r2SCAN+rVV10 gives Mo at the Ti position (MoTi) in orthorhombic calcium titanium oxide CaTi$_2$O$_4$ in Cmcm, orthorhombic (1 in 12) (remark: doubtful: it includes the strain energy of another functional's geometry) a ΔE$_{sub}$ of 3.50 eV.
r2SCAN+rVV10 predicts that Cu substituting for Ge in Fe3Ge in Pm-3m (1 in 8) has a ΔE$_{sub}$ of 0.66 eV.
DFT (r2SCAN) gives La at the Gd position (LaGd) (18-fold site) in hexagonal gadolinium nickel arsenide Gd$_2$Ni$_{12}$As$_7$ in P$\bar{6}$, hexagonal (1 in 4) a ΔE$_{sub}$ of 0.11 eV.
DFT-PBEsol predicts that Pd at the Ni position (PdNi) in cubic nickel aluminum germanide NiAlGe in F$\bar{4}$3m, cubic (1 in 8) has a ΔE$_{sub}$ of -0.05 eV.